Calculated properties

When a shorted FeCAP made of (001)-oriented Pca21 Hf0.5Zr0.5O2 and Mo(110) electrodes (8 cation planes thick, ordered alloy, bcc Mo strained to fit the film, single domain, polarization counted from cubic fluorite, with Si in place of all the outermost cations at its top interface, polarized away from the top interface) is calculated with LDA on r2SCAN+rVV10 geometries (remark: not checked against measurements), the out-of-plane electric field in the film (negative if it opposes the polarization) is -1.5 MV/cm.
When the reaction O-SnMe(NMe2)2* + O3 → O-Sn(NMe2)2(OOOMe)* (oxidant's insertion; following O-H* + SnMe(NMe2)3 → O-SnMe(NMe2)2* + HNMe2; the grafted Sn is bonded to one O of the surface) on SiO2(101) surface (α-cristobalite) bearing 4.9 OH/nm² as single silanols (1.63 nm² cell) is calculated with rev-vdW-DF2//r2SCAN+rVV10 (remark: not checked against measurements; a spin crossing wasn't calculated; a structure isn't fully relaxed; its electronic state is in doubt; one determinant describes ozone poorly), the transition-state energy (relative to the separated reactants) is 0.07 eV and the reverse barrier is 2.22 eV.
When polar orthorhombic (Pca21) Hf0.5Zr0.5O2 with La on 6.25% of the cation sites and Ta on 6.25% of the cation sites ((001) film at +2% biaxial strain, one quasi-random Hf14Zr14La2Ta2O64 cell, single domain, axis 1 the long one and 3 along the polarization as counted from fluorite) is calculated with r2SCAN+rVV10 (remark: not checked against measurements), the piezoelectric constant e33 is -2.50 C/m², the piezoelectric constant e31 is -3.89 C/m², the piezoelectric constant e32 is -2.31 C/m², the piezoelectric constant e15 is -0.67 C/m² and the piezoelectric constant e24 is 0.38 C/m².
When the splitting of surface-bound AlCl3 into surface-bound AlCl2 and Cl on the Al/Ni-terminated (110) face of NiAl already carrying 3.2 PF3 adsorbates per square nanometer (0.94 nm² cell) is calculated with harmonic transition-state theory on r2SCAN+rVV10//rev-vdW-DF2 (remark: the same calculation in rev-vdW-DF2 missed its lab check on clean surfaces' barriers; may be too fast, as any rise to the separated fragments isn't counted), the log10 of the forward rate constant in s⁻¹ (200 °C) is 9.8, the log10 of the forward rate constant in s⁻¹ (300 °C) is 10.4, the log10 of the forward rate constant in s⁻¹ (400 °C) is 10.8 and the log10 of the reaction probability per collision from the gas (300 °C, if the layer doesn't block it) is 0.0.
When gaseous Mo(cod)(CO)3 (name: tricarbonyl(1,5-cyclooctadiene)molybdenum) is calculated with binary-encounter-Bethe (BEB) theory on G0W0 levels//ωB97X-D3(BJ) (remark: not checked against measurements), the total electron-impact ionization cross section at 50 eV is 35.2 Å², the total electron-impact ionization cross section at 70 eV is 37.4 Å², the total electron-impact ionization cross section at 100 eV is 36.6 Å², the total electron-impact ionization cross section at 200 eV is 29.3 Å², the total electron-impact ionization cross section at 500 eV is 17.4 Å² and the total electron-impact ionization cross section at 1000 eV is 10.6 Å².
When Be on Al's site in Al2SbAs in P-4m2 (an ordered alloy, with the pure elements as reservoirs) is calculated with HSE06 (remark: not checked against measurements), the formation energy with Fermi level in mid gap is 0.84 eV, the most stable charge with Fermi level in mid gap is -1 e, the formation energy with Fermi level at valence band top (charge 0) is 1.31 eV and the formation energy with Fermi level at valence band top (charge -1) is 1.52 eV.
We ran HISS on O_i defect in amorphous In-Ga oxide, cation ratio In:Ga = 1:1 (at a site where it rests at charge 0 as a peroxide ion, with O bonded to Ga at 2.00 Å, In at 2.16 Å, and O bonded to In at 2.22 Å, In at 2.34 Å, In at 2.53 Å, Fermi level at the conduction band minimum, against ½O2) (remark: a learned potential made the glass; not checked against measurements, and a related check on crystals missed; one site in one model; includes a lasting rearrangement of the glass) and found that its formation energy (charge -2) is -2.27 eV.
When the P_S defect in zinc-blende ZnS in F-43m, No. 216 (net spin 0 μB at charge +3 and 1 μB at charge +2) is calculated with DD-r2SCAN (remark: it has rearranged away from the named sites; one charge is never the lowest (negative U); from an extrapolated curve; such values missed their lab check), the relaxation energy (charge +3, from the geometry of charge +2) is 1.18 eV.
When B penetration into RuAl(110) (Al/Ru termination) (1.3 B atoms/nm², from its most stable site on the surface to that up to 2.15 Å deep) is calculated with rev-vdW-DF2 (remark: not checked against measurements), the overall barrier (without zero-point energy) is 0.79 eV, the zero-point correction to the barrier is -0.01 eV and the rate prefactor (300 °C) is 5.3e+12 s⁻¹.
We ran HSE06-D3(BJ)//r2SCAN+rVV10 on the etch reaction MnCl2(s) + 2 C2H6(g) → Mn(C2H5)2(g) + 2 HCl(g) of MnCl2 (bulk) in R-3m (remark: only r2SCAN+rVV10 has a lab check's verdict) and found that its overall reaction energy per atom removed is 7.05 eV.
We ran optB86b-vdW on r2SCAN geometries on Cr migration by the vacancy mechanism in Mo3Al in Pm-3n (on Mo's site, paired with a vacancy of Mo, rich limits set by the pure elements or spontaneous vacancies, ignoring other compounds) (remark: the same calculation in r2SCAN missed its lab check; an upper bound; diffusion in real samples may be far faster) and found that its activation energy of diffusion with equilibrium vacancies (Mo-rich) is 6.17 eV and its activation energy of diffusion with equilibrium vacancies (Al-rich) is 5.87 eV.
When the etch step (*C)3CF + F(g) → (*C)2CF2 + *C• (F• breaking the C-C back bond) on fully fluorine-covered diamond(111), a single F on each outermost C (0.88 nm² cell) is calculated with transition-state theory on rev-vdW-DF2//r2SCAN+rVV10 (remark: r2SCAN+rVV10 missed its lab check on barriers; semilocal DFT tends to lower or remove radicals' barriers), the log10 of the rate of crossing the barrier in s⁻¹ (from the gas at 1 Torr, per free site, 25 °C) is -80.8, the log10 of the rate of crossing the barrier in s⁻¹ (from the gas at 1 Torr, per free site, 250 °C) is -44.5, the log10 of the rate of crossing the barrier in s⁻¹ (from the gas at 1 Torr, per free site, 600 °C) is -25.1, the log10 of the rate constant of crossing the barrier in s⁻¹ (from the adsorbed state, 25 °C) is -75.6 and the log10 of the rate constant of crossing the barrier in s⁻¹ (from the adsorbed state, 250 °C) is -38.2.
When O on N's site next to Ti on Al's site in wurtzite AlN in P63mc (charge 0, spin 1, about Cs symmetry, nucleus: O with 3 Al at 1.86 to 1.89 Å and 1 Ti at 2.16 Å, part of the defect, 2.16 Å from the atom with the most spin) is calculated with r2SCAN on HSE06 geometries, the quadrupole coupling eQVzz/h of ¹⁷O is 1.69 MHz and the net spin on the atom (in its Voronoi cell) is 0.078 electrons.
We ran ωB97M-V/SMD//B3LYP-D4 on the wet-chemical step in which aqueous OH⁻ breaks the Si-Br bond on post-halogen-etch silicon (modeled as the cluster Si(SiH3)3-Br) (1 further explicit water, etchant at 1 mol/L, direct path with no adduct) (remark: this method missed its lab check; no saddle was found, so a constrained structure stands in for it; in ωB97M-V/SMD it lies below a neighboring minimum, so is no barrier from that side; with so few waters the separated reactants lie too high, so the etchant seems too reactive) and found that its Gibbs energy of the transition state relative to the separated reactants (Si-O forms, Si-Br breaks and H transfer, 25 °C) is 27.2 kJ/mol.
When C on O's site in wurtzite ZnO in P63mc (charge +3, 1 unpaired electron, C relaxed off the site, like an interstitial beside a vacancy) is calculated with HSE06 (remark: rough, as an atom is too loosely held to be harmonic), the stretching force constant between C and O (the nearest O among the neighbors of C and of its starting site) is 75.0 eV/Å², the stretching force constant between C and Zn (the nearest Zn among the neighbors of C and of its starting site) is 5.6 eV/Å², the stretching force constant between C and Zn (the 2nd nearest Zn among the neighbors of C and of its starting site) is 1.0 eV/Å², the stretching force constant between C and Zn (the 3rd nearest Zn among the neighbors of C and of its starting site) is -0.5 eV/Å² and the stretching force constant between C and Zn (the 4th nearest Zn among the neighbors of C and of its starting site) is 0.2 eV/Å².
We ran HSE06-D3(BJ)//r2SCAN+rVV10 on the reaction TiCl3* → TiCl2* + Cl* (further dissociation; following TiCl4 → TiCl3* + Cl*; the grafted Ti is bonded to two Ge of the surface) on bare Ge(100), with buckled dimers (p(2×2)) (1.28 nm² cell) (remark: not checked against measurements; a spin crossing wasn't calculated; a state may be no true minimum) and found that its reverse barrier is 0.69 eV.